{"compound": "Pt3 W1", "space_group": "I4/mmm", "system": "external pressure of 5 GPa", "method": "optB86b-vdW", "volume [Å³/atom]": 15.0}
{"compound": "Bi1 Ge1 Te3", "space_group": "R3̄", "system": "uniaxial [11̄00] strain of +4.5%, laterally clamped", "method": "rVV10", "min. optical phonon freq. at Γ (imag. as negative) [1/cm]": 27.72}
{"compound": "MgMoSe4", "space_group": "C2/c", "method": "r2SCAN", "average DOS within approximately ±0.4 eV of the Fermi level [states/eV per atom]": 0.335}
{"compound": "Hf2 In1 N1", "space_group": "P6₃/mmc", "method": "PBEsol", "volume [Å³/atom]": 16.4}
{"compound": "In1 Sn1 Te1", "space_group": "R3̄m", "method": "HSE06", "computed minimum direct band gap [eV]": 0.332, "hole effective mass (harmonic mean over directions) [m_e]": 0.077}
{"compound": "Ge1 Hf2 Nb1", "space_group": "P4/mmm", "method": "LDA", "volume [Å³/atom]": 17.9}
{"compound": "As2 In5 P1 Sb2", "space_group": "Imm2", "system": "[100]–[001] shear strain: +3.6%", "method": "SCAN0", "remark": "doubtful: the step to a band edge, which was taken from another method's bands, may not hold here", "computed minimum direct band gap [eV]": 0.786}
{"compound": "Al1 C2 Mo2 W1", "space_group": "P6₃/mmc", "method": "HSE06", "remark": "doubtful: it includes the strain energy of another functional's geometry", "formation energy [eV per atom]": 0.00}
{"compound": "TiNbCr4", "space_group": "F-43m", "method": "PBEsol", "volume [Å³/atom]": 13.2}
{"compound": "Mo1 V5", "space_group": "P3̄m1", "system": "(0001)-plane biaxial strain: +2.4%", "method": "optB88-vdW", "volume [Å³/atom]": 13.9}
{"compound": "Hf2 S1 Se1 Sn2", "space_group": "P4mm", "method": "PBEsol", "formation energy [eV per atom]": -0.78}
{"compound": "Ag1 Cs1 Mg1 Te2", "space_group": "Cmme", "method": "r2SCAN", "min. optical phonon freq. at Γ (imag. as negative) [1/cm]": -27.49, "mean clamped-ion dielectric constant": 4.882, "static refractive index n(0) averaged over directions": 2.209}